{"compound": "palmierite-type Ba3Nb2O8", "method": "vdW-DF", "calculated widest gap near the Fermi level [eV]": 4.908, "calculated gap between filled and empty levels [eV]": 4.908}